Within LDA (CP2K, unrelaxed, basis: double-ζ polarised), a Σ = 9 (221) coincidence site lattice boundary in pure molybdenum is found to have a specific grain boundary resistance of 0.888 fΩ m².